Simulation summary

r2SCAN run on La3IO8 (space group Cmcm) finished: ΔE_hull = 0.0 meV atom⁻¹, atomization energy per atom = 5.60 eV/atom, crystallographic density Dx = 6.50 g cm⁻³, E_form (SOC) = -2.613 eV/atom
r2SCAN run on monoclinic Ni2Ir (space group C2/m, No. 12) finished: mean atomic volume = 12.0 Å³/atom
r2SCAN run on monoclinic CuZn2In (space group P2_1/m, No. 11) finished: shear modulus = 14.1 GPa, Young's modulus = 39.9 GPa, Poisson's coefficient ν = 0.42, crystallographic density Dx = 7.86 g cm⁻³, hydrostatic bulk modulus = 80.1 GPa, universal anisotropy factor AU = 12
r2SCAN+rVV10 run on rhombohedral Rb3VO3S (space group R3c, No. 161) finished: theoretical energy band gap = 3.57 eV